{"formula": "orthorhombic strontium orthogermanate", "sg": "Ama2", "xc": "r²SCAN", "mean electron mass [m_e]": 0.42}
{"formula": "triclinic C₄H₅N₃BrCl", "sg": "P1̄", "xc": "r2SCAN+rVV10", "mean electron mass [m_e]": 5.80}
{"formula": "orthorhombic F7 Hf1 Mn1 Rb1", "sg": "Cmcm", "xc": "r2SCAN+U", "mean electron mass [m_e]": 0.57}
{"formula": "C8H12Br2O", "sg": "P-1", "xc": "r2SCAN+rVV10", "mean electron mass [m_e]": 2.90}